Simulation summary

formula	symmetry	method	νH	polycrystalline longitudinal elastic wave velocity vl [km s⁻¹]	transverse sound velocity vt of the polycrystalline aggregate [km s⁻¹]	Debye temperature derived from elastic moduli [K]
yttrium gallium fluoride YGaF6	Fm-3m	DFT-HSE06	0.315	6.634	3.449	449.0